Calculated properties

Fe1 Mn1 (P4/nmm, #129), (001) in-plane biaxial strain of -1.5% / DFT (PBEsol) / density of states within about 0.2 eV of the Fermi level 1.286 states/eV per atom / mean Fermi velocity 2.238 10⁵ m/s / spin polarisation near the Fermi level 43.18 % / largest spin moment on one atom 2.147 μB / energy relative to the unstrained cell 3.543 meV/atom / mean in-plane stress, positive in tension -3.411 GPa
TaRu (P4/mmm), at 3 GPa / optB88-vdW / density of states within about 0.2 eV of the Fermi level 1.005 states/eV per atom / mean Fermi velocity 4.972 10⁵ m/s
Ru (Fm3̄m, #225) / DFT (PBEsol) / density of states within about 0.2 eV of the Fermi level 1.043 states/eV per atom / mean Fermi velocity 6.964 10⁵ m/s / shear modulus (Hill average) 208.4 GPa / Young's modulus (Hill average) 520.0 GPa / elastic constant C11 526.0 GPa / elastic constant C12 251.9 GPa; vs experiment: Ru (P63/mmc): Young's modulus = 414 GPa (annealed); Ru (hcp, P63/mmc): shear modulus = 173 GPa (298 K, annealed)
Nb1 S8 Ta1 (P422, #89), under +1.2% shear between [100] and [001] / vdW-DF-cx / density of states within about 0.2 eV of the Fermi level 0.255 states/eV per atom
Ge1 Si1 Ti2 (Pmmm, #47) / DFT (PBE) / density of states within about 0.2 eV of the Fermi level 0.576 states/eV per atom
Hf1 Si4 Ti1 V2 (R3m, #160) / vdW-DF-cx / density of states within about 0.2 eV of the Fermi level 0.773 states/eV per atom
MnFeNi2 (Pmmm), +2.4% biaxial strain in the (001) plane / DFT (PBEsol) (remark: not the ground state) / density of states within about 0.2 eV of the Fermi level 1.313 states/eV per atom / mean Fermi velocity 2.265 10⁵ m/s / spin polarisation near the Fermi level 35.23 % / largest spin moment on one atom 2.339 μB / energy relative to the unstrained cell 16.09 meV/atom / mean in-plane stress, positive in tension 9.289 GPa
Cu1 Lu1 Sn1 (P6₃mc, #186) / DFT (PBE) / density of states within about 0.2 eV of the Fermi level 0.164 states/eV per atom
Fe3 Pd2 (I4/mmm, #139), constrained to the Fe₃Ni₂ lattice / DFT (PBEsol) / density of states within about 0.2 eV of the Fermi level 1.195 states/eV per atom / spin polarisation near the Fermi level -30.05 % / largest spin moment on one atom 2.793 μB
Co1 Ni2 Si6 (Immm, #71) / DFT (PBE) / density of states within about 0.2 eV of the Fermi level 0.161 states/eV per atom
Cl2 Mo1 P2 Re1 (P6̄m2, #187), at p = 4 GPa / LAK / density of states within about 0.2 eV of the Fermi level 0.650 states/eV per atom
B1 Hf1 (Fm3̄m, #225), constrained to the HfC lattice / DFT (PBE) / density of states within about 0.2 eV of the Fermi level 0.494 states/eV per atom / mean Fermi velocity 7.254 10⁵ m/s
N1 Zr1 (Fm3̄m, #225), constrained to the TiN lattice / DFT (PBE) / density of states within about 0.2 eV of the Fermi level 0.266 states/eV per atom / mean Fermi velocity 11.95 10⁵ m/s
C1 Ge2 Pb3 (I4̄m2, #119) / PBE+D3(BJ)+SOC / density of states within about 0.2 eV of the Fermi level 0.242 states/eV per atom
Pd1 Pt1 S2 Te2 (Pm, #6), under biaxial strain of +1.6% in the (001) plane, other dimensions fixed / rev-vdW-DF2 / density of states within about 0.2 eV of the Fermi level 0.365 states/eV per atom / energy relative to the unstrained cell 5.061 meV/atom / mean in-plane stress, positive in tension 2.410 GPa
rock-salt LaS (Fm-3m) / DFT-LDA / density of states within about 0.2 eV of the Fermi level 0.557 states/eV per atom / mean Fermi velocity 7.088 10⁵ m/s
S2 Ta1, freestanding sheet, strained +3% along both in-plane axes / PBEsol+SOC / density of states within about 0.2 eV of the Fermi level 0.574 states/eV per atom
NbMoAs4 (Cm), +2.4% uniaxial strain along [010] / WC / density of states within about 0.2 eV of the Fermi level 0.494 states/eV per atom
Ir1 O2 (P4₂/mnm, #136), at p = 4 GPa / vdW-DF2 / density of states within about 0.2 eV of the Fermi level 0.557 states/eV per atom
Ge4 Pb2 Si1 Sn1 (Amm2, #38), under biaxial strain of +1.5% in the (010) plane, other dimensions fixed / r2SCAN meta-GGA (remark: doubtful: the average over energy may be far from the value at the Fermi level itself, and can even change the other way) / density of states within about 0.2 eV of the Fermi level 0.083 states/eV per atom
alpha-Zr / PW91 / density of states within about 0.2 eV of the Fermi level 1.009 states/eV per atom / mean Fermi velocity 3.405 10⁵ m/s / Drude plasma energy (mean over directions) 4.160 eV / Drude plasma energy (in the basal plane) 3.977 eV / Drude plasma energy (along c) 4.505 eV / resistivity times mean free path, ρλ (mean over directions) 12.49 10⁻¹⁶ Ω m²
hexagonal WC (P-6m2) / WC+SOC / density of states within about 0.2 eV of the Fermi level 0.157 states/eV per atom / mean Fermi velocity 4.821 10⁵ m/s
MoVS3Se (P3m1), -3.6% biaxial strain in the (0001) plane, other dimensions held / PBE+D3(BJ) / density of states within about 0.2 eV of the Fermi level 0.431 states/eV per atom / spin polarisation near the Fermi level -18.91 % / largest spin moment on one atom 0.473 μB / energy relative to the unstrained cell 37.49 meV/atom / mean in-plane stress, positive in tension -10.08 GPa
BaAg2As2 (I4/mmm), +4.5% uniaxial strain along [100], other dimensions held / SCAN / density of states within about 0.2 eV of the Fermi level 0.348 states/eV per atom
C4 Si3 Ta1 (Cm, #8) / DFT (PBEsol) / density of states within about 0.2 eV of the Fermi level 0.285 states/eV per atom
CoRu (Pmm2) / DFT (PBEsol) / density of states within about 0.2 eV of the Fermi level 1.298 states/eV per atom / spin polarisation near the Fermi level -16.37 % / largest spin moment on one atom 0.899 μB
WP (P-6m2) / rSCAN / density of states within about 0.2 eV of the Fermi level 0.368 states/eV per atom / mean Fermi velocity 6.920 10⁵ m/s
Ag2 Au1 In1 (Fm3̄m, #225), at p = 12 GPa / DFT (PBE) / density of states within about 0.2 eV of the Fermi level 0.254 states/eV per atom / mean Fermi velocity 13.88 10⁵ m/s
As4 In5 N1 (R3m, #160) / DFT (PBE) / density of states within about 0.2 eV of the Fermi level 0.100 states/eV per atom
CsCl-type LaHg (Pm3̄m, #221) / RPBE / density of states within about 0.2 eV of the Fermi level 1.405 states/eV per atom / mean Fermi velocity 3.277 10⁵ m/s
In3 Pt2 (P3̄m1, #164) / DFT-LDA / density of states within about 0.2 eV of the Fermi level 0.269 states/eV per atom
Fe2 Hf1 O6 Sr1 (R32, #155) / DFT-LDA / density of states within about 0.2 eV of the Fermi level 0.610 states/eV per atom / spin polarisation near the Fermi level -40.04 % / largest spin moment on one atom 2.974 μB